Simulation summary

formula; symmetry; case; theory; remark; result
Mo1 S3 Se7 Ta4; Cm; Sb_S defect (site 1 of 3), substituted fraction x = 1/9; r²SCAN+D3(BJ); -; substitution energy 2.74 eV
Ca4 In3; R3̄; -; DFT-r2SCAN; -; average DOS within approximately ±0.4 eV of the Fermi level 0.474 states/eV per atom
Rb2MgCdF6; P4/mmm; Al substituting for Cd, 1 in 4; DFT-HSE06; -; "calculated widest band gap in the vicinity of the Fermi level 6.384 eV; calculated HOMO-LUMO energy gap ΔE_HL 0.000 eV"
Cu1 Zr8; I4/mmm; -; DFT-r2SCAN; -; "length of lattice vector a 9.534 angstrom; unit-cell parameter c 4.337 angstrom; crystallographic density D_x 6.684 g/cm3; mean NN distance 3.101 angstrom; shortest nearest-neighbor distance 3.094 angstrom"
C1 Ge1 Hf3 N1; P3̄m1; Si_Ge defect, substituted fraction x = 1/6; DFT-r2SCAN; -; average DOS within approximately ±0.4 eV of the Fermi level 0.290 states/eV per atom
Cd1 Mg1 S2(100) surface; P4̄m2; d_slab = 18.3 Å; HISS; -; calculated minimum vertical band gap 3.539 eV
Ag1 F5 Fr1(100) surface; C2/m; d_slab = 8.9 Å; HISS; doubtful: it includes the strain energy of another functional's geometry; surface energy σ 0.07 J/m^2
Co2Cu5; C2/m; -; PET-OMat-S (machine-learned potential); -; frequency of the lowest Γ-point optical mode (negative values denote imaginary frequencies) 109.8 cm⁻¹
Heusler TiFe₂Ga; -; V_Fe⁰ defect, 32 atoms per supercell; r²SCAN+rVV10; doubtful; "average DOS within approximately ±0.4 eV of the Fermi level 0.850 states/eV per atom; spin polarization near E_F -40.53 %; net spin magnetic moment per cell 27.21 μ_B; max. atomic spin moment m_s 2.656 μ_B"
Te3 Ti2(100) surface; C2/m; d_slab = 6.0 Å; DFT-r2SCAN; -; conduction band minimum below the vacuum level 4.50 eV
Na3Fe3Se6HO23; P1; -; DFT-PBEsol; -; "length of lattice vector a 8.203 angstrom; unit cell dimension b 8.787 angstrom; unit-cell parameter c 9.165 angstrom"
Cs2 Se4 Sn2 Sr1(010) surface; C2/m; d_slab = 4.2 Å; DFT-HSE06; doubtful: the cells may differ in a second way, such as a distortion that only some of them made, so their differences needn't come from the stated change; ionization potential 4.60 eV
Ag2 Al1 Ga1 S1 Te3; P1; -; DFT-r2SCAN; -; "hole conductivity effective mass (directional harmonic mean) 0.294 m0; arithmetic mean of the Voigt and Reuss shear moduli 18.14 GPa; Young's modulus (Voigt–Reuss–Hill average) 48.56 GPa; mixing energy relative to Ag₂Ga₂STe₃ and Ag₂Al₂STe₃ in the C2 structure 0.696 meV/atom; Poisson's ratio from the Hill-averaged bulk and shear moduli 0.338; polycrystalline longitudinal sound velocity 3.713 km/s"
S4 Sn1 Ti1(110) surface; Imma; d_slab = 5.0 Å; DFT-PBEsol; -; surface energy σ 0.35 J/m^2
rutile lead dioxide; -; Si_Pb defect, substituted fraction x = 1/8; DFT-r2SCAN; -; "length of lattice vector a 4.984 angstrom; unit-cell parameter c 3.275 angstrom; ⟨d⟩ from the doped site to its 6 NNs 1.907 angstrom; volume change per atom -4.444 %"
Ga1 Hf3 Sb2 Zr3; P6̄2m; -; DFT-r2SCAN; -; average DOS within approximately ±0.2 eV of the Fermi level 0.333 states/eV per atom